{"formula": "CaO9P2S", "sg": "P21, no. 4", "xc": "DD-r2SCANH", "excess of the least direct gap over the band gap by DD-r2SCANH [eV]": 0.00}
{"formula": "TlCdCl3 (thallium cadmium trichloride)", "sg": "Pnma, no. 62", "xc": "DD-r2SCANH with spin-orbit coupling", "excess of the least direct gap over the band gap by DD-r2SCANH [eV]": 0.40}
{"formula": "AlOF (aluminum fluoride oxide)", "sg": "Pmmn, no. 59", "xc": "DD-r2SCANH", "excess of the least direct gap over the band gap by DD-r2SCANH [eV]": 0.00}
{"formula": "Be2CuFO2", "sg": "Cmc21, no. 36", "xc": "DD-r2SCANH with spin-orbit coupling", "excess of the least direct gap over the band gap by DD-r2SCANH [eV]": 0.33}
{"formula": "Cl4MgRb2", "sg": "I4/mmm, no. 139", "xc": "DD-r2SCANH with spin-orbit coupling", "excess of the least direct gap over the band gap by DD-r2SCANH [eV]": 0.18}
{"formula": "CsAuF6 (cesium hexafluoroaurate(V))", "sg": "R-3m, no. 166", "xc": "DD-r2SCANH with spin-orbit coupling", "excess of the least direct gap over the band gap by DD-r2SCANH [eV]": 0.08}
{"formula": "portlandite calcium dihydroxide", "xc": "DD-r2SCANH", "excess of the least direct gap over the band gap by DD-r2SCANH [eV]": 0.00}
{"formula": "CsCl-type rubidium chloride", "xc": "DD-r2SCANH with spin-orbit coupling", "excess of the least direct gap over the band gap by DD-r2SCANH [eV]": 0.04}
{"formula": "Ti(SO3)(SO4)", "sg": "P3", "xc": "DD-r2SCANH", "excess of the least direct gap over the band gap by DD-r2SCANH [eV]": 0.04}
{"formula": "O2PoY2", "sg": "I4/mmm, no. 139", "xc": "DD-r2SCANH with spin-orbit coupling", "excess of the least direct gap over the band gap by DD-r2SCANH [eV]": 0.71}
{"formula": "α-NaFeO2-type HfN2Sr", "xc": "DD-r2SCANH with spin-orbit coupling", "excess of the least direct gap over the band gap by DD-r2SCANH [eV]": 0.62}
{"formula": "Tl2CdO2Cl4", "sg": "C2/m", "xc": "DD-r2SCANH with spin-orbit coupling", "excess of the least direct gap over the band gap by DD-r2SCANH [eV]": 0.27}
{"formula": "BaSn(BO3)2", "sg": "R-3", "xc": "DD-r2SCANH with spin-orbit coupling", "excess of the least direct gap over the band gap by DD-r2SCANH [eV]": 0.30}
{"formula": "Ca2CdF6", "sg": "Immm, no. 71", "xc": "DD-r2SCANH with spin-orbit coupling", "excess of the least direct gap over the band gap by DD-r2SCANH [eV]": 0.08}
{"formula": "Br2Cl4K2Zr", "sg": "C2/m, no. 12", "xc": "DD-r2SCANH with spin-orbit coupling", "excess of the least direct gap over the band gap by DD-r2SCANH [eV]": 0.00}
{"formula": "CaIO2Sb", "sg": "Cmmm, no. 65", "xc": "DD-r2SCANH with spin-orbit coupling", "excess of the least direct gap over the band gap by DD-r2SCANH [eV]": 0.51}
{"formula": "HfZrO4 (hafnium zirconate)", "sg": "P-4m2, no. 115", "xc": "DD-r2SCANH with spin-orbit coupling", "excess of the least direct gap over the band gap by DD-r2SCANH [eV]": 0.08}
{"formula": "rhombohedral boron nitride", "xc": "DD-r2SCANH", "excess of the least direct gap over the band gap by DD-r2SCANH [eV]": 0.79}
{"formula": "farringtonite magnesium orthophosphate", "xc": "DD-r2SCANH", "excess of the least direct gap over the band gap by DD-r2SCANH [eV]": 0.03}
{"formula": "α-hafnium nitride iodide", "xc": "DD-r2SCANH with spin-orbit coupling", "excess of the least direct gap over the band gap by DD-r2SCANH [eV]": 0.00}
{"formula": "Sr2AlNbO6", "sg": "P-3m1", "xc": "DD-r2SCANH with spin-orbit coupling", "excess of the least direct gap over the band gap by DD-r2SCANH [eV]": 0.00}
{"formula": "KLuO2", "sg": "R-3m, no. 166", "xc": "DD-r2SCANH with spin-orbit coupling", "excess of the least direct gap over the band gap by DD-r2SCANH [eV]": 0.00}
{"formula": "Cs2WO4", "sg": "Pnma", "xc": "DD-r2SCANH with spin-orbit coupling", "excess of the least direct gap over the band gap by DD-r2SCANH [eV]": 0.00}
{"formula": "LiTiO(PO4) (lithium titanium oxyphosphate)", "sg": "P-1, no. 2", "xc": "DD-r2SCANH", "excess of the least direct gap over the band gap by DD-r2SCANH [eV]": 0.00}
{"formula": "CaCdLi4O4", "sg": "P2/m, no. 10", "xc": "DD-r2SCANH with spin-orbit coupling", "excess of the least direct gap over the band gap by DD-r2SCANH [eV]": 0.20}
{"formula": "Cl4CuGa", "sg": "P-42c, no. 112", "xc": "DD-r2SCANH with spin-orbit coupling", "excess of the least direct gap over the band gap by DD-r2SCANH [eV]": 0.04}
{"formula": "SbB3O6", "sg": "C2", "xc": "DD-r2SCANH with spin-orbit coupling", "excess of the least direct gap over the band gap by DD-r2SCANH [eV]": 0.54}
{"formula": "Sr3(BO3)2 (strontium orthoborate)", "sg": "R-3c, no. 167", "xc": "DD-r2SCANH with spin-orbit coupling", "excess of the least direct gap over the band gap by DD-r2SCANH [eV]": 0.03}
{"formula": "BaBr2·2H2O", "sg": "I4mm", "xc": "DD-r2SCANH with spin-orbit coupling", "excess of the least direct gap over the band gap by DD-r2SCANH [eV]": 0.00}
{"formula": "SrLaAlO4 (lanthanum strontium aluminate)", "sg": "Cmcm, no. 63", "xc": "DD-r2SCANH with spin-orbit coupling", "excess of the least direct gap over the band gap by DD-r2SCANH [eV]": 0.00}
{"formula": "NaSbF4 (sodium tetrafluoroantimonate(III))", "sg": "Cmm2, no. 35", "xc": "DD-r2SCANH with spin-orbit coupling", "excess of the least direct gap over the band gap by DD-r2SCANH [eV]": 0.95}
{"formula": "sulvanite-type copper tantalum selenide", "sg": "P-43m, no. 215", "xc": "DD-r2SCANH with spin-orbit coupling", "excess of the least direct gap over the band gap by DD-r2SCANH [eV]": 0.54}